Computed values

We ran r2SCAN+rVV10 on Ag5Bi2Br12 in P-1 and found that its DOS at the Fermi level is 0.23 per eV per atom.
When TiAg2 in P4/nmm is calculated with r2SCAN, the DOS at the Fermi level is 0.53 per eV per atom.
When ZrNiIn5 in P4/mmm is calculated with r2SCAN, the DOS at the Fermi level is 0.44 per eV per atom.
When YMg15 in P-6m2 is calculated with r2SCAN, the DOS at the Fermi level is 0.44 per eV per atom.
When Mo3NiRh4 in I4/mmm is calculated with r2SCAN, the DOS at the Fermi level is 0.71 per eV per atom.
We ran r2SCAN+rVV10 on BaIrGeBi in P4/nmm and found that its DOS at the Fermi level is 0.30 per eV per atom.
When La6PdAu in I4/mmm is calculated with r2SCAN, the DOS at the Fermi level is 1.15 per eV per atom.
When ScPt2In7 in I4/mmm is calculated with r2SCAN, the DOS at the Fermi level is 0.38 per eV per atom.
We ran r2SCAN on CoNi2InC in P4/mmm and found that its DOS at the Fermi level is 0.43 per eV per atom.
When Cr4ZnGaN2 in P-6m2 is calculated with r2SCAN, the DOS at the Fermi level is 0.42 per eV per atom.
When DyNi2P2 in I4/mmm is calculated with r2SCAN, the DOS at the Fermi level is 0.30 per eV per atom.
We ran r2SCAN on Th2Co17 in R-3m and found that its DOS at the Fermi level is 1.02 per eV per atom.
We ran r2SCAN on Y8As4PSe3 in R-3m and found that its DOS at the Fermi level is 0.30 per eV per atom.
We ran r2SCAN+rVV10 on La3MgN in Pm-3m and found that its DOS at the Fermi level is 0.85 per eV per atom.
We ran r2SCAN on Fe2Rh5Ir5 in P-1 and found that its DOS at the Fermi level is 0.95 per eV per atom.
When GdRuCu in Imma is calculated with r2SCAN, the DOS at the Fermi level is 0.65 per eV per atom.
When B1 gadolinium monoarsenide is calculated with r2SCAN+rVV10, the DOS at the Fermi level is 0.082 per eV per atom.
When PdI2Br in Pmmn is calculated with r2SCAN+rVV10, the DOS at the Fermi level is 0.74 per eV per atom.
When Y3Pt2Ge4 in C2/m is calculated with r2SCAN, the DOS at the Fermi level is 0.38 per eV per atom.
We ran r2SCAN on UCrC2 in Pnma and found that its DOS at the Fermi level is 0.42 per eV per atom.
When Ca3Ir2Ge4 in C2/m is calculated with r2SCAN, the DOS at the Fermi level is 0.44 per eV per atom.
We ran r2SCAN+rVV10 on Zn2SnTe4 in P-42m and found that its DOS at the Fermi level is 0.005 per eV per atom.
We ran r2SCAN on Ti6FeSn2 in P-62m and found that its DOS at the Fermi level is 0.60 per eV per atom.
We ran r2SCAN on Ti3ZnC in C2/m and found that its DOS at the Fermi level is 0.52 per eV per atom.
We ran r2SCAN on YAg4Al8 in I4/mmm and found that its DOS at the Fermi level is 0.26 per eV per atom.
When rhenium(V) bromide (ReBr5) in P-1 is calculated with r2SCAN+rVV10, the DOS at the Fermi level is 0.49 per eV per atom.
We ran r2SCAN on Ti4AlCN2 in P63/mmc and found that its DOS at the Fermi level is 0.43 per eV per atom.
When Zr5NbC6 in C2/m is calculated with r2SCAN, the DOS at the Fermi level is 0.18 per eV per atom.
We ran r2SCAN on Hf2Al3Ge2 in C2/m and found that its DOS at the Fermi level is 0.37 per eV per atom.
We ran r2SCAN on La3IrPd in P-1 and found that its DOS at the Fermi level is 0.90 per eV per atom.
When HfMoZn4 in F-43m is calculated with r2SCAN, the DOS at the Fermi level is 0.41 per eV per atom.
When Sc3RhPd2 in P4/mmm is calculated with r2SCAN, the DOS at the Fermi level is 0.54 per eV per atom.